1. HfTa2N (P4/nmm): r2SCAN meta-GGA lowest optical phonon frequency at Γ (imaginary shown as negative) 73.81 cm^-1